We ran PBEsol+D3 on neutral Cu on the P site in CuSrP (space group No. 187) (24-atom cell) and found that its density of states within about 0.4 eV of the Fermi level is 0.347 states/eV per atom.
We ran r2SCAN+rVV10 on substitutional Zn on the Cu site in Al3Cu2 (space group No. 164) (1 in 12) and found that its density of states within about 0.4 eV of the Fermi level is 0.242 states/eV per atom.